OH-terminated amorphous InGaZnO4 (6.9 OH nm⁻²), Cl atom (bonded to Al; accepting an H bond from O; one of 2 alike) of intact adsorbed AlCl3, surface concentration Γ = 0.86 nm⁻²; PBEsol ΔSCF on r2SCAN+rVV10 geometries (remark: not checked against measurements; one small patch, and a learned potential made the glass; the surface is metastable, as it has a lower form; a bond of the surface opens); Cl 2p3/2 binding energy shift relative to Cl bonded to Al in gas-phase AlCl3: -2.54 eV
amorphous SiO2 surface with an OH density of 4.1 nm⁻², C6H6 adsorbed, supercell area of 1.45 nm²; r2SCAN+rVV10 (remark: not checked against measurements; one patch of a glass that a learned potential made; the slab has a lower form); energy change on adsorption of the intact molecule (negative if bound): -0.66 eV
BH2OH(ads) → BH2(ads) + OH(ads) on Ru(0001); harmonic transition-state theory on r2SCAN+rVV10//rev-vdW-DF2 (remark: the same calculation in rev-vdW-DF2 missed its lab check on barriers); log10(kf/s⁻¹) at 200 °C: -2.1; log10(kf/s⁻¹) at 300 °C: 0.6; log10(kf/s⁻¹) at 400 °C: 2.5; log10 of the reverse reaction rate per site in s⁻¹ at unit coverages and 300 °C: 6.3; base-10 logarithm of the reactive sticking coefficient at 300 °C: 0.0
cleavage of the Si–O bond by NH3 in water for the Si(OSiH3)3-OH cluster model of SiO2, 3 extra explicit H2O, [etchant] = 1 M, associative pathway; ωB97M-V/C-PCM//B3LYP-D4 (remark: this method missed its lab check); ΔG(INT3, adduct) vs. separated reactants at 25 °C: 79.5 kJ/mol; ΔG_TS4 relative to the sum of the isolated reactants (Si-O scission, T = 25 °C): 87.0 kJ/mol
wurtzite-structure ZnO containing 8.33 at.% sodium and 8.33 at.% aluminum relative to total cations, unstressed, disorder represented by a single Zn40Na4Al4O48 quasirandom cell; r2SCAN+rVV10 (remark: the same calculation in HSE06 missed its lab check); computed band gap Eg (counting any defect levels): 1.19 eV
antipolar orthorhombic (Pbca) HfO2, clamped to the polar phase's (001) plane at -1% biaxial strain, in its own lowest orientation; r2SCAN+rVV10 (remark: not checked against measurements); energy relative to the polar o-phase (Pca2_1) film: -25.7 meV per formula unit
hexagonal TaSi2 [P6222, hexagonal], random vacancies on the Ta sublattice, defect-to-lattice-site ratio 3.2:100, corresponding to 10% of the tantalum positions; GGA-PBEsol; r.m.s. atomic displacement √⟨u²⟩ relative to the lattice sites: 0.07 Å; largest principal strain against the perfect crystal at equal volume (in any cell, uncertain by up to 2 points): 0.4 %
amorphous oxide of In and Zn in the atomic ratio 1:1, O atom (bonded to 4 Zn; 2.94 Å from the defect) at an O vacancy (charge +2; the missing O was bonded to 2 In and 1 Zn; nearest metals In at 2.0 Å, In at 2.1 Å, Zn at 2.8 Å, Zn at 3.3 Å and Zn at 3.5 Å); LAK on r2SCAN geometries (remark: such values missed their lab check; a learned potential made the glass); C_Q (e²qQ/h) of ¹⁷O: 2.54 MHz
clean TiN (100) facet, reaction [C6H6N]* + Ru(tmm)(CO)3 → [C6H6N]Ru(tmm)(CO)2* + CO (Ru(tmm)(CO)3 = tricarbonyl(trimethylenemethane)ruthenium) at a full inhibitor layer of aniline (bound by aniline → C6H6N* + ½ H2; 4.5 per nm²), less one molecule per cell,, 1.78 nm² slab cell, gas phase at 10 Pa; transition-state theory on r2SCAN+rVV10 (remark: not checked against measurements; an unconfirmed saddle; with estimated vibrations); common logarithm of the net per-site reaction rate in s⁻¹ at 150 °C, competition from other reactions ignored: -24.8; common logarithm of the net per-site reaction rate in s⁻¹ at 250 °C, competition from other reactions ignored: -20.5; common logarithm of the net per-site reaction rate in s⁻¹ at 350 °C, competition from other reactions ignored: -17.6
dissociative electron ionisation of isolated In(PH3) (products: In⁺, PH3, 2 e⁻); ωB97M-V//ωB97X-D3(BJ) (remark: not checked against measurements); thermodynamic threshold energy at 0 K: 5.77 eV
carbon as an impurity at the Σ = 11 (332) symmetrical tilt boundary about [1-10] in b.c.c. molybdenum, interstitial site, solute coverage 4.3 atoms/nm²; r2SCAN + Landauer transport (remark: this method missed its lab check on pure metals' clean boundaries; may not be converged); added area-specific resistance vs. the undoped boundary: 0.129 fΩ m²; RA product: 1.04 fΩ m²; mean electron reflectivity: 55.7 %; specific Landauer conductance (per unit area): 0.5338 ×10¹⁵ S/m²
gaseous IrCp(CO)2⁻, doublet, anion of: dicarbonyl(cyclopentadienyl)iridium; ωB97X-D3(BJ); distance from the Ir centre to the nearest ligand C atom: 1.822 Å; maximum centre-to-ligand Ir–C distance: 2.713 Å; ∠C–Ir–C: 98 deg; narrowest C-Ir-Cp angle: 128 deg; C-Ir-Cp angle (max.): 134 deg